Simulation summary

| crystal | space group | system | theory | remark | result |
|---|---|---|---|---|---|
| Ba4As | R-3m | Sr substituting for Ba (12-fold site), 1 in 28 | hybrid DFT (HSE06) | - | density of states within about 0.4 eV of the Fermi level 0.870 states/eV per atom |
| Cr4TaTi | F-43m | neutral titanium on the chromium site, calculated in a cell of 24 atoms | DFT (LDA) | - | density of states within about 0.4 eV of the Fermi level 0.705 states/eV per atom |
| InPdGd | P31m | neutral indium vacancy, calculated in a cell of 27 atoms | TASK | - | density of states within about 0.4 eV of the Fermi level 0.500 states/eV per atom; spin polarisation near the Fermi level 1.44 %; net spin moment of the cell 68.19 μB; largest spin moment on one atom 6.923 μB |
| Mo3TaSe4Te4 | P1 | - | r²SCAN+SOC | - | density of states within about 0.4 eV of the Fermi level 0.322 states/eV per atom |
| NbTi2P | Cmcm | - | r²SCAN+D3(BJ) | - | density of states within about 0.4 eV of the Fermi level 0.650 states/eV per atom |
| Cu6Zn | R-3 | - | DFT-PBEsol | - | density of states within about 0.4 eV of the Fermi level 0.303 states/eV per atom |
| Zn2Pd9Ta | P4/mmm | - | hybrid DFT (HSE06) | - | density of states within about 0.4 eV of the Fermi level 0.490 states/eV per atom |
| CoPt7 | Fm-3m | Ir substituting for Co, 1 in 4 | HSEsol | - | density of states within about 0.4 eV of the Fermi level 0.583 states/eV per atom; spin polarisation near the Fermi level -32.17 %; largest spin moment on one atom 2.511 μB |
| Pd14TiMg | P4/mmm | neutral magnesium on the palladium site (site 2 of 5), calculated in a cell of 32 atoms | DFT (LDA) | doubtful: the average over energy may be far from the value at the Fermi level itself, and can even change the other way | density of states within about 0.4 eV of the Fermi level 1.007 states/eV per atom |
| Al4NiCu3 | P4/mmm | - | optB88-vdW | - | density of states within about 0.4 eV of the Fermi level 0.254 states/eV per atom |
| InPtTh | P-62m | neutral thorium on the indium site, calculated in a cell of 27 atoms | DFT-PBEsol | - | density of states within about 0.4 eV of the Fermi level 0.608 states/eV per atom |
| Ti4V3C3N4 | R3m | Sn substituting for Ti (site 1 of 4), 25% Sn | AM05 | - | density of states within about 0.4 eV of the Fermi level 0.469 states/eV per atom |
| KB6 | Pm-3m | selenium dopant on a boron site, 1 out of 24 | DFT (LDA) | - | density of states within about 0.4 eV of the Fermi level 0.115 states/eV per atom |
| Mo2Ir5Pt | Amm2 | W substituting for Mo (site 2 of 2), 1 in 8 | GAM | - | density of states within about 0.4 eV of the Fermi level 0.789 states/eV per atom |
| AlCu2Hf | P63/mmc | germanium dopant on an aluminum site, 1 out of 8 | optB88-vdW | - | density of states within about 0.4 eV of the Fermi level 0.351 states/eV per atom |
| W3TaSe5Te3 | P3m1 | neutral selenium self-interstitial, calculated in a cell of 48 atoms | hybrid DFT (HSE06) | doubtful: the cells may differ in a second way, such as a distortion that only some of them made, so their differences needn't come from the stated change | density of states within about 0.4 eV of the Fermi level 0.261 states/eV per atom |
| Pd3S4 | Fd-3m | neutral sulfur on the palladium site (6-fold site), calculated in a cell of 56 atoms | DFT (r2SCAN) | - | density of states within about 0.4 eV of the Fermi level 0.439 states/eV per atom |
| InPd4Sr | F-43m | neutral palladium on the indium site, calculated in a cell of 24 atoms | WC | - | density of states within about 0.4 eV of the Fermi level 0.576 states/eV per atom |
| InCaB2O6 | R-3 | - | DFT-PBEsol | - | density of states within about 0.4 eV of the Fermi level 0.474 states/eV per atom |
| SnNbS3Se | Ima2 | - | DFT-PBEsol | - | density of states within about 0.4 eV of the Fermi level 0.388 states/eV per atom |
| Ga2Fe2S5 | - | free-standing 2D crystal | DFT (LDA) | doubtful: the cells may be in different spin or electronic states, so their differences needn't come from the stated change | density of states within about 0.4 eV of the Fermi level 0.479 states/eV per atom |
| NiAs-type SnPt | P63/mmc | zirconium dopant on a tin site, 1 out of 16 | rev-vdW-DF2 | - | density of states within about 0.4 eV of the Fermi level 0.371 states/eV per atom |
| Ta4TiNb4 | Fmmm | - | r²SCAN+D3(BJ) | - | density of states within about 0.4 eV of the Fermi level 1.367 states/eV per atom; energy of mixing from Ta5Nb4 and Ti5Nb4 in the Fmmm structure 10.78 meV/atom |
| AlRhIrW | I4/mmm | - | DFT (LDA) | - | density of states within about 0.4 eV of the Fermi level 0.322 states/eV per atom; energy of mixing from WRh2Al and WIr2Al in the P4/mmm structure -8.298 meV/atom |
| SnGe | P-4m2 | silicon dopant on a tin site (site 1 of 2), 1 out of 16 | DFT-PBEsol | - | density of states within about 0.4 eV of the Fermi level 0.132 states/eV per atom |
| Mn3TeO8 | P2 | - | DFT-PBEsol | - | density of states within about 0.4 eV of the Fermi level 0.311 states/eV per atom; spin polarisation near the Fermi level -1.14 %; largest spin moment on one atom 2.691 μB |
| PbPdYb | P-62m | gold dopant on a palladium site (next to 3 Pb and 6 Yb), x_Au = 11.1% | revTPSS | - | density of states within about 0.4 eV of the Fermi level 0.494 states/eV per atom |
| BiGa2Sr5 | Fmmm | aluminum dopant on a gallium site, 1 out of 8 | rev-vdW-DF2 | - | density of states within about 0.4 eV of the Fermi level 0.842 states/eV per atom |
| Sc2Cu2Si3 | P21/m | neutral Cu-on-Sc antisite (12-fold site), 28-atom cell | DFT (LDA) | - | density of states within about 0.4 eV of the Fermi level 0.263 states/eV per atom |
| TaHfC2 | R-3m | neutral tantalum vacancy, calculated in a cell of 28 atoms | DFT (r2SCAN) | - | density of states within about 0.4 eV of the Fermi level 0.201 states/eV per atom |
| Cu5Au6 | Immm | silver dopant on a gold site (next to 5 Au and 6 Cu), 1 out of 18 | hybrid DFT (HSE06) | doubtful: it relaxed to a cell whose proportions differ from the given one's by over 8% | density of states within about 0.4 eV of the Fermi level 0.217 states/eV per atom |
| Hg2PoTe | P4/mmm | arsenic dopant on a polonium site, 1 out of 8 | optB88-vdW | - | density of states within about 0.4 eV of the Fermi level 0.583 states/eV per atom |